With DFT-r2SCAN, we obtain for monoclinic Ba$_{2}$AgZn$_{3}$ (space group Cm, #8) a computed energy band gap of 0.00 eV.